At the r2SCAN level, an interstitial O2 molecule in amorphous InGaZnO4 (cooled at 3 K/ps) (at a site beside a void where it rests at charge 0 as a triplet O2 molecule, with O bonded to Zn at 2.43 Å, and O bonded to no metal) (remark: a learned potential made the glass; not checked against measurements, and a related check on crystals missed; one site in one model) shows a charge-state transition level (−/2−) under the CBM of 0.43 eV.
According to transition-state theory on HSE06-D3(BJ)//r²SCAN+rVV10, tricarbonyl(trimethylenemethane)ruthenium adsorbed on a full inhibitor layer of (dimethylamino)dimethyl(octyl)silane (bound by SiMe2(nOct)(NMe2) + H* → SiC10H23* + C2H7N; 0.7 per nm²) on methylated amorphous SiO2 (a model of SiOCH), with 2.8 Si-CH3 and 1.4 OH per nm² (1.45 nm² cell) (remark: not checked against measurements; one patch of a glass that a learned potential made; the slab may have a lower form; with estimated vibrations) has a log10(k_des/s⁻¹) for molecular desorption at 150 °C of 12.0.